Simulation summary

Formula & Case & Method & Remark & Metastable trap level E$_{t}$ − E$_{v}$ (2+/+) [eV] \\
\hline
m-hafnium(IV) oxide & W-Mg pair (W$_{Hf}$–Mg$_{Hf}$) & DFT-r2SCAN & the host may rearrange around Mg_Hf–W_Hf(+2) & 0.13 \\